DFT results

Q: What does r2SCAN+rVV10 give for monoclinic Cs2BrCl5 (space group P2_1/m)?
A: The change of the mean refractive index with pressure is 54.34 10⁻³ per GPa, the largest acousto-optic figure of merit for longitudinal sound is 134.21 10⁻¹⁵ s³/kg and the largest Brillouin figure n⁷p²/ρv is 1570.2 10⁻⁹ m² s/kg.

Q: What does r2SCAN+rVV10 give for monoclinic Cs2TeSeS (space group P2_1)?
A: The change of the mean refractive index with pressure is 125.78 10⁻³ per GPa, the largest stress-optic coefficient is 130.98 per TPa, the largest acousto-optic figure of merit for longitudinal sound is 574.7 10⁻¹⁵ s³/kg and the largest Brillouin figure n⁷p²/ρv is 8964.3 10⁻⁹ m² s/kg.

Q: What does r2SCAN give for triclinic CsK2As7P4 (space group P1)?
A: The change of the mean refractive index with pressure is 186.79 10⁻³ per GPa, the largest stress-optic coefficient is 198.96 per TPa, the largest acousto-optic figure of merit for longitudinal sound is 995.51 10⁻¹⁵ s³/kg and the largest Brillouin figure n⁷p²/ρv is 5494 10⁻⁹ m² s/kg.

Task: estimate the r2SCAN+rVV10 result for orthorhombic NbO2I (space group Pnma).
Answer: change of the mean refractive index with pressure 70.95 10⁻³ per GPa, largest stress-optic coefficient 84.34 per TPa, largest acousto-optic figure of merit for longitudinal sound 551 10⁻¹⁵ s³/kg and largest Brillouin figure n⁷p²/ρv 10407.7 10⁻⁹ m² s/kg

Q: What does r2SCAN+rVV10 give for CuGaBr4 (space group P-42c)?
A: The change of the mean refractive index with pressure is 45.88 10⁻³ per GPa, the largest stress-optic coefficient is 48.6 per TPa, the largest acousto-optic figure of merit for longitudinal sound is 66.73 10⁻¹⁵ s³/kg and the largest Brillouin figure n⁷p²/ρv is 702.1 10⁻⁹ m² s/kg.

Q: What does r2SCAN+rVV10 give for orthorhombic LiHgSI (space group Pna2_1)?
A: The change of the mean refractive index with pressure is 39.44 10⁻³ per GPa, the largest stress-optic coefficient is 22.66 per TPa, the largest acousto-optic figure of merit for longitudinal sound is 81.8 10⁻¹⁵ s³/kg and the largest Brillouin figure n⁷p²/ρv is 713 10⁻⁹ m² s/kg.

Task: estimate the r2SCAN+rVV10 result for orthorhombic KI (space group Cmcm).
Answer: change of the mean refractive index with pressure 34.50 10⁻³ per GPa, largest acousto-optic figure of merit for longitudinal sound 31.11 10⁻¹⁵ s³/kg and largest Brillouin figure n⁷p²/ρv 240.3 10⁻⁹ m² s/kg

Task: estimate the r2SCAN+rVV10 result for cubic NaPaXe2Br6 (space group Fm-3m).
Answer: change of the mean refractive index with pressure 57.48 10⁻³ per GPa, largest acousto-optic figure of merit for longitudinal sound 110.52 10⁻¹⁵ s³/kg and largest Brillouin figure n⁷p²/ρv 459.1 10⁻⁹ m² s/kg

Task: estimate the r2SCAN+rVV10 result for monoclinic Cs4TeS5 (space group Cm).
Answer: change of the mean refractive index with pressure 74.74 10⁻³ per GPa, largest stress-optic coefficient 49.38 per TPa, largest acousto-optic figure of merit for longitudinal sound 149.5 10⁻¹⁵ s³/kg and largest Brillouin figure n⁷p²/ρv 2104.9 10⁻⁹ m² s/kg

Task: estimate the r2SCAN+rVV10 result for rhombohedral Ba4N2IBr (space group R-3m).
Answer: change of the mean refractive index with pressure 14.36 10⁻³ per GPa, largest stress-optic coefficient 50.98 per TPa, largest acousto-optic figure of merit for longitudinal sound 18.4 10⁻¹⁵ s³/kg and largest Brillouin figure n⁷p²/ρv 685.8 10⁻⁹ m² s/kg

Task: estimate the r2SCAN+rVV10 result for orthorhombic Cs2ZnH4 (space group Pnma).
Answer: change of the mean refractive index with pressure 32.10 10⁻³ per GPa, largest stress-optic coefficient 4.1 per TPa, largest acousto-optic figure of merit for longitudinal sound 21.87 10⁻¹⁵ s³/kg and largest Brillouin figure n⁷p²/ρv 218.8 10⁻⁹ m² s/kg

Task: estimate the r2SCAN+rVV10 result for Ca(OH)I (space group P63mc).
Answer: change of the mean refractive index with pressure 12.84 10⁻³ per GPa, largest stress-optic coefficient 2.38 per TPa, largest acousto-optic figure of merit for longitudinal sound 5.20 10⁻¹⁵ s³/kg and largest Brillouin figure n⁷p²/ρv 196.5 10⁻⁹ m² s/kg

Q: What does r2SCAN+rVV10 give for monoclinic As4OS4 (space group C2/c)?
A: The change of the mean refractive index with pressure is 107.36 10⁻³ per GPa, the largest stress-optic coefficient is 68.39 per TPa, the largest acousto-optic figure of merit for longitudinal sound is 487.2 10⁻¹⁵ s³/kg and the largest Brillouin figure n⁷p²/ρv is 4134.9 10⁻⁹ m² s/kg.

Q: What does r2SCAN+rVV10 give for KHBr2 (space group P4/mbm)?
A: The change of the mean refractive index with pressure is 32.71 10⁻³ per GPa, the largest stress-optic coefficient is 17.5 per TPa, the largest acousto-optic figure of merit for longitudinal sound is 21.04 10⁻¹⁵ s³/kg and the largest Brillouin figure n⁷p²/ρv is 329.7 10⁻⁹ m² s/kg.

Task: estimate the r2SCAN result for tetragonal Cs3BeI4Br (space group I4/mcm).
Answer: change of the mean refractive index with pressure 57.96 10⁻³ per GPa, largest stress-optic coefficient 13.55 per TPa, largest acousto-optic figure of merit for longitudinal sound 62.02 10⁻¹⁵ s³/kg and largest Brillouin figure n⁷p²/ρv 328.4 10⁻⁹ m² s/kg

Q: What does r2SCAN+rVV10 give for KAlTe2 (space group I4/mcm)?
A: The change of the mean refractive index with pressure is 46.09 10⁻³ per GPa, the largest stress-optic coefficient is 32.11 per TPa, the largest acousto-optic figure of merit for longitudinal sound is 69.63 10⁻¹⁵ s³/kg and the largest Brillouin figure n⁷p²/ρv is 1366 10⁻⁹ m² s/kg.

Q: What does r2SCAN+rVV10 give for NaAlSe2 (space group I4/mcm)?
A: The change of the mean refractive index with pressure is 23.16 10⁻³ per GPa, the largest stress-optic coefficient is 27.84 per TPa, the largest acousto-optic figure of merit for longitudinal sound is 27.8 10⁻¹⁵ s³/kg and the largest Brillouin figure n⁷p²/ρv is 729 10⁻⁹ m² s/kg.

Q: What does r2SCAN+rVV10 give for orthorhombic BaAuSeF (space group Cmme)?
A: The change of the mean refractive index with pressure is 18.42 10⁻³ per GPa, the largest stress-optic coefficient is 49.04 per TPa, the largest acousto-optic figure of merit for longitudinal sound is 142.95 10⁻¹⁵ s³/kg and the largest Brillouin figure n⁷p²/ρv is 1332 10⁻⁹ m² s/kg.

Q: What does r2SCAN+rVV10 give for orthorhombic RbCuS (space group Cmcm)?
A: The change of the mean refractive index with pressure is 38.70 10⁻³ per GPa, the largest stress-optic coefficient is 41.5 per TPa, the largest acousto-optic figure of merit for longitudinal sound is 61.94 10⁻¹⁵ s³/kg and the largest Brillouin figure n⁷p²/ρv is 740.9 10⁻⁹ m² s/kg.

Q: What does r2SCAN+rVV10 give for triclinic PbSnW2O8 (space group P1)?
A: The change of the mean refractive index with pressure is 27.03 10⁻³ per GPa, the largest acousto-optic figure of merit for longitudinal sound is 86.9 10⁻¹⁵ s³/kg and the largest Brillouin figure n⁷p²/ρv is 1165.7 10⁻⁹ m² s/kg.

Task: estimate the r2SCAN+rVV10 result for high-temperature monoclinic BiPO4.
Answer: change of the mean refractive index with pressure 9.16 10⁻³ per GPa, largest stress-optic coefficient 26.5 per TPa, largest acousto-optic figure of merit for longitudinal sound 30.32 10⁻¹⁵ s³/kg and largest Brillouin figure n⁷p²/ρv 373.8 10⁻⁹ m² s/kg

Task: estimate the r2SCAN+rVV10 result for Li3PH2 (space group Pmc21).
Answer: change of the mean refractive index with pressure 30.63 10⁻³ per GPa, largest stress-optic coefficient 17.78 per TPa, largest acousto-optic figure of merit for longitudinal sound 23.54 10⁻¹⁵ s³/kg and largest Brillouin figure n⁷p²/ρv 3011 10⁻⁹ m² s/kg

Task: estimate the r2SCAN+rVV10 result for cubic ZnTe (space group F-43m).
Answer: change of the mean refractive index with pressure -3.71 10⁻³ per GPa, largest stress-optic coefficient 32.36 per TPa, largest acousto-optic figure of merit for longitudinal sound 11.88 10⁻¹⁵ s³/kg and largest Brillouin figure n⁷p²/ρv 36.0 10⁻⁹ m² s/kg

Task: estimate the r2SCAN+rVV10 result for AcNbO4 (space group I41/a).
Answer: change of the mean refractive index with pressure 5.34 10⁻³ per GPa, largest stress-optic coefficient 23.7 per TPa, largest acousto-optic figure of merit for longitudinal sound 3.26 10⁻¹⁵ s³/kg and largest Brillouin figure n⁷p²/ρv 140.8 10⁻⁹ m² s/kg

Task: estimate the r2SCAN+rVV10 result for orthorhombic BaAuSF (space group Cmme).
Answer: change of the mean refractive index with pressure 18.64 10⁻³ per GPa, largest stress-optic coefficient 60.21 per TPa, largest acousto-optic figure of merit for longitudinal sound 153.73 10⁻¹⁵ s³/kg and largest Brillouin figure n⁷p²/ρv 1559 10⁻⁹ m² s/kg

Task: estimate the r2SCAN result for monoclinic CsBrClF (space group Cm).
Answer: change of the mean refractive index with pressure 58.92 10⁻³ per GPa, largest acousto-optic figure of merit for longitudinal sound 106.2 10⁻¹⁵ s³/kg and largest Brillouin figure n⁷p²/ρv 1340.6 10⁻⁹ m² s/kg

Q: What does r2SCAN+rVV10 give for PbFCl-type CaHCl (space group P4/nmm)?
A: The change of the mean refractive index with pressure is 10.40 10⁻³ per GPa, the largest stress-optic coefficient is 3.48 per TPa and the largest acousto-optic figure of merit for longitudinal sound is 7.20 10⁻¹⁵ s³/kg.

Task: estimate the r2SCAN result for CsIO3 (space group R3m).
Answer: change of the mean refractive index with pressure 42.62 10⁻³ per GPa, largest stress-optic coefficient 50.1 per TPa and largest acousto-optic figure of merit for longitudinal sound 76.3 10⁻¹⁵ s³/kg

Task: estimate the r2SCAN result for orthorhombic NaHSe (space group Pmn2_1).
Answer: change of the mean refractive index with pressure 28.67 10⁻³ per GPa, largest stress-optic coefficient 47.79 per TPa and largest acousto-optic figure of merit for longitudinal sound 96 10⁻¹⁵ s³/kg

Task: estimate the r2SCAN+rVV10 result for orthorhombic SrBiS2Br (space group Pnma).
Answer: change of the mean refractive index with pressure 27.82 10⁻³ per GPa, largest stress-optic coefficient 34.2 per TPa, largest acousto-optic figure of merit for longitudinal sound 38.88 10⁻¹⁵ s³/kg and largest Brillouin figure n⁷p²/ρv 1076.5 10⁻⁹ m² s/kg

Q: What does r2SCAN+rVV10 give for CsICl2 (space group R-3m)?
A: The change of the mean refractive index with pressure is 49.10 10⁻³ per GPa, the largest stress-optic coefficient is 33.25 per TPa, the largest acousto-optic figure of merit for longitudinal sound is 71.12 10⁻¹⁵ s³/kg and the largest Brillouin figure n⁷p²/ρv is 925 10⁻⁹ m² s/kg.

Task: estimate the r2SCAN+rVV10 result for orthorhombic CsAsH2 (space group Amm2).
Answer: change of the mean refractive index with pressure 64.16 10⁻³ per GPa, largest stress-optic coefficient 33.4 per TPa, largest acousto-optic figure of merit for longitudinal sound 144.59 10⁻¹⁵ s³/kg and largest Brillouin figure n⁷p²/ρv 1373 10⁻⁹ m² s/kg